Computed values

Task: estimate the r2SCAN+rVV10 result for HfCp(NMe2)3 adsorbed on α-cristobalite SiO2(101) with 2.4 OSiMe3 and 2.4 OH per nm² (coverage 0.61 per nm², intact) (remark: distant slab atoms move, so it may depend on the cell's size; one of several forms of this termination).
Answer: deformation energy of the surface 0.07 eV, deformation energy of the adsorbate 0.03 eV, interaction energy of the deformed adsorbate and surface -0.86 eV and nonlocal dispersion term of the adsorption energy -0.66 eV